Calculated properties

* marcasite-type FeSe2 (space group Pnnm), at 8 GPa: DFT-r2SCAN longest distance from Fe to its first shell of neighbours 2.335 Å, change in volume -5.415 %
* Co3FeCa2Si2P2 (space group C2), biaxially strained by -2.4% in the (001) plane: DFT-r2SCAN longest distance from Fe to its first shell of neighbours 2.222 Å, strain normal to the (001) plane 1.056 %
* FeMnNb4Ta4 (space group Cmmm): DFT-r2SCAN longest distance from Fe to its first shell of neighbours 2.699 Å
* Sr3Fe2O5 (space group Immm): DFT-r2SCAN longest distance from Fe to its first shell of neighbours 1.989 Å